Computed values

the reaction Ru(PF2)* → Ru* + PF2* on Ru(0001)
functional: RPBE//rev-vdW-DF2
remark: the saddle has no imaginary mode on a rigid slab
forward activation barrier from the adsorbed reactant: 0.46 eV

the reaction cyclo[CH2CH2CHCHCH2CHCHCH]* → cyclo[CH2CHCHCH2CHCHCHCH]* + H* on Cu(111)
functional: RPBE//rev-vdW-DF2
forward activation barrier from the adsorbed reactant: 1.40 eV

SiH2SiH2* → 2 SiH2* on Mo(111)
functional: optB88-vdW//rev-vdW-DF2
remark: the same calculation in rev-vdW-DF2 missed its lab check; the barrier may be too low, as DFT didn't follow the whole path; the saddle is mainly another motion than the bond's breaking
forward activation barrier from the adsorbed reactant: 0.64 eV

MoF2* → MoF* + F* on the Si-terminated Mo3Si(110) surface
functional: optB88-vdW//rev-vdW-DF2
remark: the same calculation in rev-vdW-DF2 missed its lab check
forward activation barrier from the adsorbed reactant: 0.08 eV

surface reaction MoN(CO)3(ads) → Mo(CO)3(ads) + N(ads) on the Mo/N termination of β-Mo2N(001)
functional: rev-vdW-DF2
remark: this method missed its lab check
forward activation barrier from the adsorbed reactant: 0.45 eV

surface dissociation step O2(ad) → 2 O(ad) on rhodium(111) with a pre-existing oxygen coverage of 6.0 atoms per nm², lateral cell area: 1.01 nm²
functional: rev-vdW-DF2
remark: this method missed its lab check on clean surfaces' barriers
forward activation barrier from the adsorbed reactant: 0.42 eV
reverse barrier height, Eb,rev, from products at infinite separation on the surface: 2.40 eV
ETS(covered) − ETS(clean), both relative to the gas phase: 0.69 eV

reaction SiN(C(CH3)(NCH3))(CH3)* → Me-amd* + Si* on Si-terminated IrSi(011) (axes b < a < c), Me-amd: N,N'-dimethylacetamidinate
functional: r2SCAN+rVV10//rev-vdW-DF2
remark: the same calculation in rev-vdW-DF2 missed its lab check
forward activation barrier from the adsorbed reactant: 1.13 eV

the reaction NH* → H* + N* on Al/Ni-terminated NiAl(110) precovered with 10.7 O per nm², 0.94 nm² cell
functional: r2SCAN+rVV10//rev-vdW-DF2
remark: the same calculation in rev-vdW-DF2 missed its lab check on clean surfaces' barriers; the surface itself rearranges; the layer rearranges into a higher form than its reference, and a lower one may exist
forward activation barrier from the adsorbed reactant: 1.22 eV

dissociation of adsorbed CH2C into adsorbed CHC and H on Ir(211)
functional: RPBE//rev-vdW-DF2
forward activation barrier from the adsorbed reactant: 0.50 eV

the reaction MoI* → Mo* + I* on Si-terminated hexagonal MoSi2(10-11)
functional: rev-vdW-DF2
remark: this method missed its lab check; the surface itself rearranges; the saddle is mainly another motion than the bond's breaking
forward activation barrier from the adsorbed reactant: 1.04 eV

rearrangement of adsorbed Ta(NH3)F4 to adsorbed Ta(NH2)(HF)F3 on the N-terminated (10-11) surface of ε-TaN
functional: RPBE//rev-vdW-DF2
remark: only an estimate, as no saddle converged
forward activation barrier from the adsorbed reactant: 2.14 eV

SiHN(C(CH3)(NCH3))(CH3)* + H* formation from SiH2N(C(CH3)(NCH3))(CH3)* on (111)-oriented, Ni/Si-terminated NiSi
functional: r2SCAN+rVV10//rev-vdW-DF2
remark: the same calculation in rev-vdW-DF2 missed its lab check; the barrier may be too low, as DFT didn't follow the whole path
forward activation barrier from the adsorbed reactant: 0.74 eV

AlHI2* → AlHI* + I* on the Al-terminated Al3Ti(110) surface
functional: rev-vdW-DF2
remark: this method missed its lab check; the top lies below the separated reactants or products
forward activation barrier from the adsorbed reactant: 0.25 eV
apparent activation barrier, referenced to the gas-phase reactant: -2.08 eV

H atom transfer from adsorbed CH2CHCHCH2 to the Si-terminated C54-TiSi2(111) surface, leaving CH2CHCHCH*
functional: optB88-vdW//rev-vdW-DF2
remark: the same calculation in rev-vdW-DF2 missed its lab check
forward activation barrier from the adsorbed reactant: 1.00 eV
apparent activation barrier, referenced to the gas-phase reactant: -0.20 eV

dissociation of adsorbed CH2CHCHN(CH2)CH2 into adsorbed CH2NCH2 and CH2CHCH on the Si-terminated NiSi2(111) surface
functional: r2SCAN+rVV10//rev-vdW-DF2
remark: the same calculation in rev-vdW-DF2 missed its lab check
forward activation barrier from the adsorbed reactant: 1.51 eV

the reaction CNH* → CN* + H* on Co(0001)
functional: RPBE//rev-vdW-DF2
forward activation barrier from the adsorbed reactant: 0.89 eV